Sc13Co2 in P-1 was studied in DFT (r2SCAN), where its formation enthalpy equals 0.0 eV per atom.
Within DFT (r2SCAN), La5Sn3O in P63/mcm is found to have a formation enthalpy of -1.4 eV per atom.
LaNi9Ge2 in I41/amd was studied in DFT (r2SCAN), where its formation enthalpy equals -0.3 eV per atom.
Within r2SCAN+rVV10, Cs4I5K in I4/mmm is found to have a formation enthalpy of -1.7 eV per atom.
Within DFT (r2SCAN), Ca2Mg3Y in P4/mmm is found to have a formation enthalpy of -0.1 eV per atom.
K2FeF5·H2O in C2/c was studied in r2SCAN+U, where its formation enthalpy equals -2.4 eV per atom.
BMg2Pt5 in I4mm was studied in DFT (r2SCAN), where its formation enthalpy equals -0.7 eV per atom.
AcB2O6Tl in C2/c was studied in DFT (r2SCAN), where its formation enthalpy equals -2.5 eV per atom.
O6Ra2UY in I4/m was studied in r2SCAN+U, where its formation enthalpy equals -3.5 eV per atom.
MnRu5Ti4 in P4/mmm was studied in DFT (r2SCAN), where its formation enthalpy equals -0.7 eV per atom.
Within DFT (r2SCAN), AcAm3N4 in Cmmm is found to have a formation enthalpy of -1.2 eV per atom.
HfInNb2 in P4/mmm was studied in DFT (r2SCAN), where its formation enthalpy equals -0.1 eV per atom.
Br8Na6V in Fm-3m was studied in r2SCAN+U+rVV10, where its formation enthalpy equals -1.7 eV per atom.
Within DFT (r2SCAN), AsBeFSr in P4/nmm is found to have a formation enthalpy of -2.1 eV per atom.
CuTi2S4 in C2/m was studied in DFT (r2SCAN), where its formation enthalpy equals -1.3 eV per atom.
Within r2SCAN+rVV10, Sb5Sc6Sn in C2/m is found to have a formation enthalpy of -1.0 eV per atom.